DFT results

Q: What does r²SCAN+rVV10 give for the (100) surface of LaPd2Sb2 (P4/nmm) (4.6 Å film) (remark: doubtful: it includes the strain energy of another functional's geometry)?
A: The surface energy is 0.88 J m-2.

Task: estimate the r²SCAN+rVV10 result for the Bi<sub>Mg</sub> defect (site 1 of 2) in H<sub>4</sub>Mg<sub>3</sub>O<sub>5</sub> (P-3m1, no. 164) (1 in 12).
Answer: total magnetic moment per cell 1 Bohr magnetons and maximum atom-resolved spin moment 0.435 Bohr magnetons